Calculations on ScZrTc (P4/mmm) with r²SCAN+rVV10 (remark: the magnetic order is undecided) yield a largest atomic moment of 0.56 μB, a magnetisation of 0.00 T, a size of the spin polarisation at Fermi level of 0.0 % and a lead of parallel spins over the best other order of -1.3 meV per magnetic atom.

With r²SCAN, from the Fermi surface, we obtain for Lu2IrGeTe (R3m) a mean plasma frequency of 3.30 eV.